r2SCAN+SOC run on ZrIn6 (space group Fm-3m), neutral He_i, supercell size: 28 atoms finished: DOS within ~0.4 eV of EF = 0.499 states/eV per atom
HSE06 run on PdSeO3 (space group C2/m), 2D sheet, 3L finished: E_vac − E_VBM = 6.22 eV
PBEsol run on Ni2InTaO6 (space group R3), Se_O (site 1 of 2), sublattice concentration 1/24 finished: total spin magnetic moment of the cell = 0.000 μ_B, maximum local spin moment = 1.418 μ_B
r2SCAN run on TiNb5Ni6 (space group Immm) finished: volume per atom = 14.0 A^3/atom